Calculated properties

1. gaseous PdOBr, name: bromooxopalladium: ωB97M-V//ωB97X-D3(BJ) change in the anion's energy on relaxing from the neutral's geometry -0.07 eV
2. gaseous CrO2I2, name: diiododioxochromium: ωB97M-V//ωB97X-D3(BJ) change in the anion's energy on relaxing from the neutral's geometry -0.39 eV
3. gaseous NiO(OH), name: hydroxooxonickel: ωB97M-V//ωB97X-D3(BJ) change in the anion's energy on relaxing from the neutral's geometry -0.07 eV
4. gaseous RhOCl, name: chlorooxorhodium: ωB97M-V//ωB97X-D3(BJ) change in the anion's energy on relaxing from the neutral's geometry -0.61 eV
5. gaseous HfF(NH3), name: amminefluorohafnium: ωB97M-V//ωB97X-D3(BJ) (remark: a ground state's spin is unsure; more diffuse functions might bind the anion more) change in the anion's energy on relaxing from the neutral's geometry -0.02 eV
6. gaseous CrO(OH), name: hydroxooxochromium: ωB97M-V//ωB97X-D3(BJ) change in the anion's energy on relaxing from the neutral's geometry -0.25 eV
7. gaseous MoH2Cl3, name: trichlorodihydridomolybdenum: ωB97M-V//ωB97X-D3(BJ) (remark: spin-contaminated) change in the anion's energy on relaxing from the neutral's geometry -0.65 eV
8. gaseous GaF3(CO), name: carbonyltrifluorogallium: ωB97M-V//ωB97X-D3(BJ) change in the anion's energy on relaxing from the neutral's geometry -1.53 eV
9. gaseous Ru(MeCp)H, name: hydrido(methylcyclopentadienyl)ruthenium: ωB97M-V//ωB97X-D3(BJ) (remark: a ground state's spin is unsure) change in the anion's energy on relaxing from the neutral's geometry -0.18 eV
10. gaseous Zr(MeCp)2Me, name: methylbis(methylcyclopentadienyl)zirconium: ωB97M-V//ωB97X-D3(BJ) (remark: a ground state's spin is unsure) change in the anion's energy on relaxing from the neutral's geometry -0.06 eV
11. gaseous NbO(NH2), name: amidooxoniobium: ωB97M-V//ωB97X-D3(BJ) (remark: a ground state's spin is unsure; spin-contaminated) change in the anion's energy on relaxing from the neutral's geometry -0.10 eV
12. gaseous Co(NMe2), name: (dimethylamido)cobalt: ωB97M-V//ωB97X-D3(BJ) (remark: a ground state's spin is unsure; spin-contaminated) change in the anion's energy on relaxing from the neutral's geometry -0.16 eV
13. gaseous Ir(CO)(CNMe), name: carbonyl(methyl isocyanide)iridium: ωB97M-V//ωB97X-D3(BJ) change in the anion's energy on relaxing from the neutral's geometry -0.79 eV
14. gaseous Mo(EtCp)2H, name: bis(ethylcyclopentadienyl)hydridomolybdenum: ωB97M-V//ωB97X-D3(BJ) change in the anion's energy on relaxing from the neutral's geometry -0.04 eV
15. gaseous CoOCl, name: chlorooxocobalt: ωB97M-V//ωB97X-D3(BJ) change in the anion's energy on relaxing from the neutral's geometry -0.04 eV
16. gaseous Rh(CO)(NH3), name: ammine(carbonyl)rhodium: ωB97M-V//ωB97X-D3(BJ) change in the anion's energy on relaxing from the neutral's geometry -0.10 eV
17. gaseous NiCl2(OH2), name: aquadichloronickel: ωB97M-V//ωB97X-D3(BJ) change in the anion's energy on relaxing from the neutral's geometry (the anion is in loosely held pieces) -0.45 eV
18. gaseous FeCpCl, name: chloro(cyclopentadienyl)iron: ωB97M-V//ωB97X-D3(BJ) change in the anion's energy on relaxing from the neutral's geometry -0.03 eV
19. gaseous GeOF, name: fluorooxogermanium: ωB97M-V//ωB97X-D3(BJ) change in the anion's energy on relaxing from the neutral's geometry -0.22 eV
20. gaseous TaOI2, name: diiodooxotantalum: ωB97M-V//ωB97X-D3(BJ) (remark: a ground state's spin is unsure; spin-contaminated) change in the anion's energy on relaxing from the neutral's geometry -0.14 eV
21. gaseous CCl2Br2, name: dibromodichloromethane: ωB97M-V//ωB97X-D3(BJ) change in the anion's energy on relaxing from the neutral's geometry -1.16 eV
22. gaseous NbO(OMe), name: methoxooxoniobium: ωB97M-V//ωB97X-D3(BJ) (remark: a ground state's spin is unsure; spin-contaminated) change in the anion's energy on relaxing from the neutral's geometry -0.13 eV